First-principles data

compound	space group	case	theory	remark	result
PbI2	-	sheet	PBE	-	ionization energy 6.47 eV
AlGa2Sb3	P3m1	P3m1 ordered phase, 33% dissimilar pairs	PBE+D4	doubtful: the cell isn't fully relaxed	calculated smallest direct gap 0.151 eV
Ti	Im-3m	-	LDA	-	density of states within about 0.2 eV of the Fermi level 2.008 states/eV per atom; mean Fermi velocity 3.265 10⁵ m/s
Ba2O6TiZr	Fm-3m	ε_biax = -2% in the (001) plane	PET-OMat-S (machine-learned potential)	-	volume 13.7 Å³/atom
Hf2TiVO8	Cmm2	-	MACE-MPA-0 (machine-learned potential)	without LO-TO splitting	highest zone-center phonon frequency 743 cm-1
BaHfN2	R3m	ε_biax = +1.2% in the (0001) plane	PET-MAD-S 1.6+D3(BJ) (machine-learned potential)	-	volume 19.7 Å³/atom
Si5C3Ge2	Cm	-	GFN1-xTB (tight binding)	doubtful: this method may have relaxed the cell to another structure than the given one	volume 15.3 Å³/atom
C4PbSi3	P3m1	-	GLLB-SC	-	calculated smallest direct gap 1.337 eV